| compound | space group | case | method | mean atomic volume [Å³/atom] |
|---|---|---|---|---|
| calcium cadmium zinc antimonide (CaCdZnSb2) | P3m1, No. 156 | (0001) plane strained biaxially by -1% | SevenNet-0 (machine-learned potential) | 28.0 |
| Al8P3NAs4 | R3m, No. 160 | - | GFN1-xTB (tight binding) | 20.3 |